Calculated properties

Task: estimate the MACE-MPA-0 (machine-learned potential) result for a neutral Sc-on-Ir antisite in Sc5Ir3 [P63/mcm] (32-atom cell, Sc-rich).
Answer: formation energy 1.08 eV

Task: estimate the DFT (PBEsol) result for the hexagonal Ni<sub>5</sub>Cr (10-10) surface [P-62m, no. 189] (11.0 Å film).
Answer: surface energy σ 2.83 J/m²

Q: What does TM give for a neutral B interstitial in LaHfP2 [R-3m] (28-atom cell)?
A: The DOS within ~0.4 eV of E<sub>F</sub> is 0.364 states/eV per atom.

Task: estimate the HSE06 hybrid DFT result for monoclinic Ga<sub>3</sub>AlMg<sub>2</sub>Ge<sub>2</sub>N<sub>8</sub> [Cm, no. 8] (remark: doubtful: it includes the strain energy of another functional's geometry).
Answer: ΔH<sub>mix</sub> relative to MgGa<sub>2</sub>GeN<sub>4</sub> (Amm2) and MgAl<sub>2</sub>GeN<sub>4</sub> (Amm2) 1.100 meV per atom

Task: estimate the DFT (PBEsol) result for the monoclinic TiCs<sub>2</sub>F<sub>4</sub>Cl<sub>2</sub> (010) surface [C2/m, no. 12] (13.7 Å film).
Answer: average nearest-neighbor distance ⟨d<sub>NN</sub>⟩ 2.233 Å, slab thickness d between the centres of the outermost atoms 12.66 Å and minimum atomic pair distance r<sub>min</sub> 1.829 Å

Task: estimate the HSE06 hybrid DFT result for rhombohedral BeCs<sub>4</sub>P<sub>2</sub> [R-3m, no. 166].
Answer: calculated energy gap 1.67 eV

Q: What does r2SCAN meta-GGA give for substitutional phosphorus on the sulfur site (P<sub>S</sub>) (next to 4 Cd) in trigonal HgCdSSe [P3m1, no. 156] (1 in 9)?
A: The calculated E<sub>gap</sub> (HOMO-LUMO) is 0.000 eV.

Task: estimate the HSE06 hybrid DFT result for the rhombohedral Nb<sub>3</sub>N<sub>2</sub> (10-11) surface [R-3c, no. 167] (6.5 Å film) (remark: doubtful: it includes the strain energy of another functional's geometry).
Answer: surface energy σ 2.55 J/m²

Task: estimate the r2SCAN meta-GGA result for hexagonal Hf<sub>2</sub>CBi [P6<sub>3</sub>/mmc, no. 194].
Answer: cell volume per atom 18.1 Å³ per atom

Task: estimate the HSE06 hybrid DFT result for neutral tungsten on the silicon site (W<sub>Si</sub>) (next to 1 Nb, 5 Si, 3 Ta and 1 W) in orthorhombic WNbTaSi<sub>6</sub> [Fmm2, no. 42] (27-atom cell, from the pure elements) (remark: doubtful: it includes the strain energy of another functional's geometry).
Answer: formation energy 2.96 eV

Q: What does DFT (PBEsol) give for orthorhombic Co<sub>2</sub>Ag<sub>3</sub>CuCa<sub>4</sub>O<sub>4</sub>S<sub>4</sub> [C222, no. 21] (remark: doubtful: the average over energy may be far from the value at the Fermi level itself, and can even change the other way)?
A: The DOS within ~0.4 eV of E<sub>F</sub> is 0.418 states/eV per atom.

Task: estimate the HSE06 hybrid DFT result for neutral interstitial hydrogen (H<sub>i</sub>) in hexagonal Ba<sub>3</sub>As<sub>2</sub>P [P-62m, no. 189] (36-atom cell, from the pure elements) (remark: doubtful: it includes the strain energy of another functional's geometry).
Answer: formation energy 0.78 eV

Q: What does WC give for the tetragonal Ga<sub>2</sub>NbTa<sub>2</sub> (100) surface [P4/mbm, no. 127] (10.3 Å film)?
A: The DOS within ~0.2 eV of E<sub>F</sub> is 0.704 states/eV per atom.

Task: estimate the DFT (PBEsol) result for the orthorhombic Zn<sub>3</sub>Hf<sub>2</sub> (001) surface [Cmcm, no. 63] (8.4 Å film).
Answer: DOS within ~0.2 eV of E<sub>F</sub> 1.050 states/eV per atom

Task: estimate the PBEsol+U result for substitutional palladium on the vanadium site (Pd<sub>V</sub>) in orthorhombic VTaO<sub>5</sub> [Pnma, no. 62] (1 in 4) (remark: doubtful: the moment doesn't fit the electron count, so bands are partly filled on this k-mesh).
Answer: calculated E<sub>gap</sub> (HOMO-LUMO) 0.000 eV

Q: What does DFT (PBEsol) give for the tetragonal NiVBaP<sub>2</sub> (100) surface [I-4m2, no. 119] (7.7 Å film)?
A: The magnetization M is 0.21 Bohr magnetons per atom.